DFT results

At the r2SCAN on HSE06 geometries level, a Mg–S defect pair (Mg_Hf–S_O) in monoclinic HfO2 (space group P21/c) (charge +1, spin 1/2, on the O site with 3 Hf at a mean 2.08 Å, about C1 symmetry, nucleus: Hf with 7 O at 2.02 to 2.25 Å and 1 S at 3.15 Å, 3.15 Å from the atom with the most spin) (remark: this charge is never the stable one) shows a net spin on the atom (in its Voronoi cell) of 0.003 electrons.